Computed values

Y2TaNbO8 (P-1) was studied in MACE-MPA-0 (machine-learned potential), where its volume per atom equals 14 Å³ per atom.
The (11-20) surface of SrMn2As2 (P-3m1) (5.9 Å film) was studied in r2SCAN (remark: not the ground state), where its magnetic moment equals 1.5 Bohr magnetons per atom.
V_{Ga}⁰ (site 1 of 2) in Sc3Ga2AlN6 (Cm) (36-atom simulation cell) was studied in r2SCAN, where its average outward movement of the atoms coordinating the defect site equals 0.264 Å and its displacement d_max of the most displaced host atom equals 0.339 Å.
The (110) surface of TiVGe2Si2 (F222) (8.4 Å film) was studied in r2SCAN, where its work function Φ equals 4.1 eV.
Within LDA, ordered AlP0.5As0.5 (Pm) (remark: doubtful: it includes the strain energy of another functional's geometry) is found to have an E_f of -0.5 eV/atom.
TaMoSe2Te2 (P3m1) (+1.2% biaxial strain in the (0001) plane) was studied in rev-vdW-DF2, where its DOS within ~0.4 eV of EF equals 0.416 states/eV per atom.
Within LDA, a two-dimensional structure of ordered InTe0.5Se0.5 (Cm) (N = 2 layers) (remark: doubtful) is found to have a valence band maximum below the vacuum level of 5.2 eV.
Within PBEsol, PtNiSi2 (Pm) is found to have a volume per atom of 13 Å³ per atom.